Compound; Symmetry; experiment; Theory; Result
hexagonal Ta3TcS6; P6322; -; DFT (r2SCAN); "D_calc 7.99 g cm⁻³; energy above the convex hull of competing phases -12 meV per atom; cohesive energy Ec 5.95 eV/atom; electronic DOS g(EF) 0.05 per eV per atom"
Na2ZrSe2; P-3m1; -; r2SCAN+rVV10; "D_calc 3.81 g cm⁻³; energy above the convex hull of competing phases 191 meV per atom; cohesive energy Ec 3.93 eV/atom; electronic DOS g(EF) 0.43 per eV per atom"
monoclinic K3HgInTeS3; P21/c; -; DFT (r2SCAN); "D_calc 3.80 g cm⁻³; energy above the convex hull of competing phases 22 meV per atom; cohesive energy Ec 2.87 eV/atom"
rhombohedral KNi4O8; R-3m; -; r2SCAN+U; "D_calc 3.78 g cm⁻³; energy above the convex hull of competing phases 35 meV per atom"
trigonal YV7S14; P-3; -; DFT (r2SCAN); "D_calc 3.39 g cm⁻³; energy above the convex hull of competing phases 31 meV per atom; cohesive energy Ec 4.79 eV/atom"
monoclinic Mg7Sc14Ti2Te28Se4; Cm; -; r2SCAN+rVV10; "D_calc 4.76 g cm⁻³; energy above the convex hull of competing phases 39 meV per atom; cohesive energy Ec 4.23 eV/atom"
delta-Y2Si2O7; Pnma; Y2Si2O7 (phase not stated): density 4.06 g/cm³; DFT (r2SCAN); "D_calc 4.09 g cm⁻³; energy above the convex hull of competing phases 5 meV per atom; cohesive energy Ec 6.91 eV/atom"
cubic Ir2BeSi; Fm-3m; -; BEEF-vdW; "D_calc 14.47 g cm⁻³; electronic DOS g(EF) 0.30 per eV per atom"
Ni5AlP; P4/mmm; -; DFT (r2SCAN); "D_calc 7.37 g cm⁻³; energy above the convex hull of competing phases 124 meV per atom; cohesive energy Ec 4.73 eV/atom; electronic DOS g(EF) 0.26 per eV per atom"
B27-TiB; -; density 4.5 g/cm³, cohesive energy 279 kcal/mol (298 K); DFT (r2SCAN); "D_calc 4.60 g cm⁻³; energy above the convex hull of competing phases -19 meV per atom; cohesive energy Ec 6.33 eV/atom; electronic DOS g(EF) 0.45 per eV per atom"
LiCa7Mn8Te8O48; P312; -; r2SCAN+U; "D_calc 4.71 g cm⁻³; energy above the convex hull of competing phases 22 meV per atom; electronic DOS g(EF) 0.23 per eV per atom"
orthorhombic NaMg2InTe4; Pmn21; -; r2SCAN+rVV10; "D_calc 4.07 g cm⁻³; energy above the convex hull of competing phases 23 meV per atom; cohesive energy Ec 3.03 eV/atom"
In14NbTe14; P-1; -; r2SCAN+rVV10; "D_calc 5.83 g cm⁻³; energy above the convex hull of competing phases 99 meV per atom; cohesive energy Ec 3.05 eV/atom"
trigonal GdBi16CrGe14Te48; P31m; -; r2SCAN+rVV10; "D_calc 6.57 g cm⁻³; energy above the convex hull of competing phases 25 meV per atom; cohesive energy Ec 3.05 eV/atom; electronic DOS g(EF) 0.00 per eV per atom"
hexagonal YAgO2; P63/mmc; -; DFT (r2SCAN); "D_calc 5.76 g cm⁻³; energy above the convex hull of competing phases -6 meV per atom; cohesive energy Ec 5.65 eV/atom"
D011 NiAl3; -; density 3.957 g/cm³ (X-ray); DFT (r2SCAN); "D_calc 4.05 g cm⁻³; energy above the convex hull of competing phases -12 meV per atom; cohesive energy Ec 4.27 eV/atom; electronic DOS g(EF) 0.26 per eV per atom"